Computed values

r2SCAN+rVV10 predicts that the etch step (*NH)2(*O)SiF + HCl(g) → (*NH)2SiClF + *OH (HCl breaking the Si-O back bond) on amorphous Si2N2O terminated with 1.7 NH2, 3.4 OH and 3.4 NH groups per nm² (starting coordination of the Si site: 1 F at 1.59 Å + 1 O at 1.64 Å + 2 N at 1.69, 1.71 Å, scissile bond 1.64 Å, A_cell = 1.18 nm²) (remark: one patch of a glass that a learned potential made; one site of one small amorphous model; the surface is metastable, as it has a lower form) has a zero-point energy difference, transition state minus isolated reactants of 0.12 eV.